Simulation summary

tetragonal Ag2CuSn (No. 123), neutral copper-on-tin antisite defect (CuSn), 32-atom cell, μi = μi(pure element) by r2SCAN (remark: doubtful) → energy of formation 0.16 eV
triclinic MgHg5SeTe5 (No. 1), neutral mercury-site vacancy (VHg) (site 1 of 5), 36-atom cell, μi = μi(pure element) by PET-MAD-S 1.6 (machine-learned potential) → energy of formation 1.48 eV
monoclinic La3Pt8Zn (No. 8), neutral lanthanum-site vacancy (VLa) (next to 1 La, 12 Pt and 3 Zn), 36-atom cell, μi = μi(pure element) by PET-OMAD-S (machine-learned potential) → energy of formation 2.79 eV
Ag8P (I4/mmm), neutral H interstitial, 27-atom cell, Ag-rich by r2SCAN → energy of formation 0.75 eV
tetragonal La2Ag3Zn4In (No. 115), neutral indium-on-silver antisite defect (InAg) (5-fold site), 30-atom cell, μi = μi(pure element) by r2SCAN+SOC → energy of formation -0.50 eV
monoclinic Ga3Al5N7As (No. 8), neutral interstitial lithium (Li_i), 32-atom cell, μi = μi(pure element) by rev-vdW-DF2 (remark: doubtful: it includes the strain energy of another functional's geometry) → energy of formation 1.69 eV
cubic MnRu2As (No. 225), neutral ruthenium-site vacancy (VRu), 32-atom cell, μi = μi(pure element) by PET-OMat-S (machine-learned potential) → energy of formation 0.08 eV
orthorhombic Ga2AlN3 (No. 20), neutral interstitial hydrogen (H_i), 48-atom cell, μi = μi(pure element) by HSE06 (remark: doubtful: it includes the strain energy of another functional's geometry) → energy of formation 3.48 eV
tetragonal Ru2NiAl2 (No. 107), neutral aluminum-site vacancy (VAl) (8-fold site), 25-atom cell, μi = μi(pure element) by r2SCAN → energy of formation 4.07 eV
CoCl3, neutral Cl vacancy in a sheet, 32-atom cell, Cl-rich by SevenNet-0+D3(BJ) (machine-learned potential) → energy of formation 0.82 eV
Sb2AsS2, neutral arsenic-site vacancy (VAs) in a sheet, 30-atom cell, μi = μi(pure element) by PBEsol → energy of formation 1.19 eV
Ag14GaSn (Amm2), neutral Ag interstitial, 32-atom cell, from the pure elements by PBEsol → energy of formation 2.07 eV
triclinic Hf2Zr2C3 (No. 2), neutral zirconium-on-hafnium antisite defect (ZrHf), 28-atom cell, μi = μi(pure element) by MACE-MPA-0 (machine-learned potential) → energy of formation 0.21 eV
Ta2CrB6 (P6/mmm), neutral Cr vacancy, 36-atom cell, from the pure elements by SevenNet-0 (machine-learned potential) → energy of formation 1.17 eV
tetragonal Ti3MnRh4 (No. 123), neutral titanium-site vacancy (VTi) (next to 4 Mn, 8 Rh and 2 Ti), 32-atom cell, μi = μi(pure element) by PBEsol (remark: not the ground state) → energy of formation 2.69 eV
rhombohedral V7Zn (No. 166), neutral vanadium-site vacancy (v_V) (next to 13 V and 1 Zn), 32-atom host supercell, Zn-rich regime by HSE06 (remark: doubtful: it includes the strain energy of another functional's geometry) → energy of formation 3.24 eV
Ti2Cr2C3N (R-3m), neutral Ti vacancy, 32-atom cell, from the pure elements by SevenNet-l3i5 (machine-learned potential) → energy of formation 4.55 eV
Cs3K2AuAs2 (R-3m), neutral Au-on-As antisite, 32-atom cell, from the pure elements by LDA (remark: doubtful: it includes the strain energy of another functional's geometry) → energy of formation 1.87 eV
GdH3 (P-3c1), neutral Li interstitial, 24-atom cell, Gd-rich by SOGGA (remark: doubtful: it includes the strain energy of another functional's geometry) → energy of formation 0.26 eV
tetragonal BPSe4 (No. 82), neutral phosphorus-site vacancy (VP), 30-atom cell, μi = μi(pure element) by r2SCAN → energy of formation 2.86 eV
tetragonal Y2Pt9Ag (No. 123), neutral silver-on-platinum antisite defect (AgPt) (site 4 of 4), 24-atom cell, μi = μi(pure element) by r2SCAN (remark: doubtful: it includes the strain energy of another functional's geometry) → energy of formation 0.29 eV
Sc3Hf5N8 (R-3m), neutral Hf vacancy (site 2 of 3), 32-atom cell, from the pure elements by MACE-MPA-0 (machine-learned potential) → energy of formation 2.81 eV
TiMo7 (P2/m), neutral Mo vacancy (site 2 of 4), 32-atom cell, Mo-rich by LDA (remark: doubtful: it includes the strain energy of another functional's geometry) → energy of formation 3.95 eV
monoclinic Cd4ZnS3Se2 (No. 8), neutral cadmium-site vacancy (VCd) (site 2 of 4), 30-atom cell, μi = μi(pure element) by r2SCAN → energy of formation 3.81 eV
CsRbSn2O3 (R-3m), neutral Rb vacancy, 28-atom cell, from the pure elements by LDA (remark: doubtful: it includes the strain energy of another functional's geometry) → energy of formation 2.81 eV
Au5AgSb (P4/mmm), neutral Au-on-Ag antisite, 28-atom cell, from the pure elements by HSE06 (remark: doubtful: it includes the strain energy of another functional's geometry) → energy of formation 0.14 eV
monoclinic Ga3AlN3As (No. 6), neutral arsenic interstitial (As_i), 32-atom cell, μi = μi(pure element) by HSE06 (remark: doubtful: it includes the strain energy of another functional's geometry) → energy of formation 4.09 eV
HfNb11 (C2/m), neutral Nb vacancy (site 5 of 5), 36-atom cell, Nb-rich by r2SCAN+SOC (remark: doubtful: it includes the strain energy of another functional's geometry) → energy of formation 2.80 eV
Pt6AuIn (P4/mmm), neutral Pt-on-Au antisite, 32-atom cell, from the pure elements by r2SCAN → energy of formation -0.27 eV
monoclinic HfSnS2Te2 (No. 8), neutral tin-site vacancy (VSn) (next to 2 S and 4 Te), 36-atom cell, μi = μi(pure element) by r2SCAN+SOC (remark: doubtful: it includes the strain energy of another functional's geometry) → energy of formation 1.72 eV
tetragonal Ca2MnPd9 (No. 123), neutral palladium-site vacancy (VPd) (site 3 of 4), 24-atom cell, μi = μi(pure element) by PBEsol → energy of formation 1.19 eV
tetragonal RuRhPt6 (No. 123), neutral ruthenium-site vacancy (VRu), 32-atom cell, μi = μi(pure element) by r2SCAN+SOC (remark: doubtful: it includes the strain energy of another functional's geometry) → energy of formation 0.34 eV